Computed values

Sc2B (R-3m)
functional: r²SCAN
V/N: 17.3 Å3/atom

NaGa2 (Imma)
functional: PBEsol
V/N: 20.2 Å3/atom